Computed values

Compound; Symmetry; Theory; Remark; Maximum phonon frequency [cm⁻¹]
manganese bismuth telluride; No. 166; r2SCAN+rVV10; may be too low, without LO-TO splitting; 161